{"compound": "gas-phase abstraction pathway from Zn(C₂H₅)₂ + H to Zn(C₂H₄)(C₂H₅) + H₂", "method": "transition-state theory with Eckart tunneling on r2SCAN-D4//ωB97X-D3(BJ)", "log10 of the rate constant in cm³ molecule⁻¹ s⁻¹ (100 °C, high-pressure limit)": -10.2, "log10 of the rate constant in cm³ molecule⁻¹ s⁻¹ (200 °C, high-pressure limit)": -10.2, "log10 of the rate constant in cm³ molecule⁻¹ s⁻¹ (300 °C, high-pressure limit)": -10.2, "log10 of the rate constant in cm³ molecule⁻¹ s⁻¹ (400 °C, high-pressure limit)": -10.1}
{"compound": "gas-phase reaction Al(CH3CH(CH3)O)(CH3)2 + cyclo[CH2SiH2CH2SiH2] → Al(CH2SiH2CH2SiH2OCH(CH3)2)(CH3)2", "system": "second reactant: a molecular model of a carbosilane ring of two Si; surface modeled: a low-k organosilicate", "method": "transition-state theory with Eckart tunneling on PBE0-D3(BJ)//ωB97X-D3(BJ)", "remark": "not checked against measurements; another of the model's groups binds in the highest saddle, which may lie too low; overstated, as the saddle lies below the reactants", "log10 of the rate constant in cm³ molecule⁻¹ s⁻¹ (100 °C, high-pressure limit)": -15.6, "log10 of the rate constant in cm³ molecule⁻¹ s⁻¹ (200 °C, high-pressure limit)": -15.7, "log10 of the rate constant in cm³ molecule⁻¹ s⁻¹ (300 °C, high-pressure limit)": -15.8, "log10 of the rate constant in cm³ molecule⁻¹ s⁻¹ (400 °C, high-pressure limit)": -15.8}
{"compound": "reaction Rh(CH₂CHCH₂)₃(g) + SiH₂Cl₂(g) → Rh(CH₂CHCH₂)₂(SiHCl₂)(g) + CH₃CHCH₂(g)", "method": "transition-state theory with Eckart tunneling on ωB97M-V//ωB97X-D3(BJ)", "remark": "not checked against measurements", "log10 of the rate constant in cm³ molecule⁻¹ s⁻¹ (100 °C, high-pressure limit)": -19.5, "log10 of the rate constant in cm³ molecule⁻¹ s⁻¹ (200 °C, high-pressure limit)": -18.6, "log10 of the rate constant in cm³ molecule⁻¹ s⁻¹ (300 °C, high-pressure limit)": -18.0, "log10 of the rate constant in cm³ molecule⁻¹ s⁻¹ (400 °C, high-pressure limit)": -17.6}
{"compound": "gas-phase ligand exchange Mo(CH2CHCH2)Cp(CO)2 + Zn(C2H5)2 → Mo(C2H5)Cp(CO)2 + Zn(CH2CHCH2)(C2H5)", "method": "transition-state theory with Eckart tunneling on PW6B95-D3(BJ)//ωB97X-D3(BJ)", "remark": "not checked against measurements", "log10 of the rate constant in cm³ molecule⁻¹ s⁻¹ (100 °C, high-pressure limit)": -32.2, "log10 of the rate constant in cm³ molecule⁻¹ s⁻¹ (200 °C, high-pressure limit)": -28.9, "log10 of the rate constant in cm³ molecule⁻¹ s⁻¹ (300 °C, high-pressure limit)": -26.7, "log10 of the rate constant in cm³ molecule⁻¹ s⁻¹ (400 °C, high-pressure limit)": -25.1}
{"compound": "gas-phase reaction Ru(C2H5)Cp(CO)2 + cyclo[NHSiH2NHSiH2] → Ru(NHSiH2NHSiH2CH2CH3)Cp(CO)2", "system": "second reactant: a molecular model of a silazane ring of two Si; surface modeled: silicon nitride", "method": "transition-state theory with Eckart tunneling on PW6B95-D3(BJ)//ωB97X-D3(BJ)", "remark": "not checked against measurements; a structure keeps a stray imaginary mode", "log10 of the rate constant in cm³ molecule⁻¹ s⁻¹ (100 °C, high-pressure limit)": -44.5, "log10 of the rate constant in cm³ molecule⁻¹ s⁻¹ (200 °C, high-pressure limit)": -38.4, "log10 of the rate constant in cm³ molecule⁻¹ s⁻¹ (300 °C, high-pressure limit)": -34.5, "log10 of the rate constant in cm³ molecule⁻¹ s⁻¹ (400 °C, high-pressure limit)": -31.7}
{"compound": "gas-phase reaction H2O + Si(NH2)(OSiH3)3 → NH3 + Si(OH)(OSiH3)3", "system": "second reactant: a molecular model of an amino group on oxide; surface modeled: silicon oxynitride", "method": "transition-state theory with Eckart tunneling on CCSD(T)//ωB97X-D3(BJ)", "remark": "not checked against measurements", "log10 of the rate constant in cm³ molecule⁻¹ s⁻¹ (100 °C, high-pressure limit)": -29.2, "log10 of the rate constant in cm³ molecule⁻¹ s⁻¹ (200 °C, high-pressure limit)": -26.2, "log10 of the rate constant in cm³ molecule⁻¹ s⁻¹ (300 °C, high-pressure limit)": -24.2, "log10 of the rate constant in cm³ molecule⁻¹ s⁻¹ (400 °C, high-pressure limit)": -22.8}
{"compound": "formation of IrH(CO)₂ and SiHCl₂OC(CH₃)(CHC(CH₃)(O)) from Ir(acac)(CO)₂ and SiH₂Cl₂ via gas-phase ligand exchange", "system": "acac: acetylacetonate", "method": "transition-state theory with Eckart tunneling on ωB97M-V//ωB97X-D3(BJ)", "remark": "not checked against measurements", "log10 of the rate constant in cm³ molecule⁻¹ s⁻¹ (100 °C, high-pressure limit)": -27.6, "log10 of the rate constant in cm³ molecule⁻¹ s⁻¹ (200 °C, high-pressure limit)": -24.9, "log10 of the rate constant in cm³ molecule⁻¹ s⁻¹ (300 °C, high-pressure limit)": -23.2, "log10 of the rate constant in cm³ molecule⁻¹ s⁻¹ (400 °C, high-pressure limit)": -22.0}
{"compound": "gas-phase reaction Hf(CH3O)(MeCp)2(CH3) + cyclo[NHSiH2NHSiH2] → Hf(cyclo[NSiH2NHSiH2])(CH3O)(MeCp)2 + CH4", "system": "second reactant: a molecular model of a silazane ring of two Si; surface modeled: silicon nitride", "method": "transition-state theory with Eckart tunneling on PW6B95-D3(BJ)//ωB97X-D3(BJ)", "remark": "not checked against measurements; a structure keeps a stray imaginary mode", "log10 of the rate constant in cm³ molecule⁻¹ s⁻¹ (100 °C, high-pressure limit)": -24.1, "log10 of the rate constant in cm³ molecule⁻¹ s⁻¹ (200 °C, high-pressure limit)": -22.6, "log10 of the rate constant in cm³ molecule⁻¹ s⁻¹ (300 °C, high-pressure limit)": -21.5, "log10 of the rate constant in cm³ molecule⁻¹ s⁻¹ (400 °C, high-pressure limit)": -20.7}